Simulation summary

F* + Si3H8* → HF* + SiH3SiH2SiH2* on Si-terminated tetragonal MoSi2(112) by rev-vdW-DF2 => TS Si···H distance (bond cleavage) 1.91 Å, H-F bond length in the transition state (forming bond) 1.27 Å, abs(ν_imag) at the TS, rigid slab 1134 1/cm, Bader charge on the adsorbate in the transition state (net) -0.53 e, ZPE correction to the forward barrier -0.11 eV
the reaction cyclo[CH(SiH)CHCHCHCH]* → cyclo[CH(Si)CHCHCHCH]* + H* on Ni/Si-terminated NiSi(111) by rev-vdW-DF2 (remark: the saddle is mainly another motion than the bond's breaking) => TS Si···H distance (bond cleavage) 1.57 Å, abs(ν_imag) at the TS, rigid slab 73 1/cm, Bader charge on the adsorbate in the transition state (net) -1.08 e, ZPE correction to the forward barrier -0.05 eV